{"formula": "amorphous SiO2 slab carrying 4.1 F atoms per nm² of surface", "case": "etch step (*O)SiF3 + HF(g) + HF(g) → *OH + HF(g) + SiF4(g) (HF breaking the last Si-O back bond, with a second HF as the proton's relay; once the site has reacted with 1 HF), at the Si atom initially coordinated to three F at 1.56, 1.57 and 1.57 Å and one O at 1.61 Å, breaking the 1.61 Å bond, 1.45 nm² supercell", "xc": "transition-state theory on HSE06-D3(BJ)//r²SCAN+rVV10 with a ωB97M-V cluster correction", "remark": "r2SCAN+rVV10 missed its lab check on barriers; one patch of a glass that a learned potential made; one site of one small amorphous model; the surface is metastable, as it has a lower form", "log10 of the rate constant of crossing the barrier in s⁻¹ (from the adsorbed state, 25 °C)": -1.7, "log10 of the rate constant of crossing the barrier in s⁻¹ (from the adsorbed state, 250 °C)": 3.7, "log10 of the rate constant of crossing the barrier in s⁻¹ (from the adsorbed state, 600 °C)": 6.5}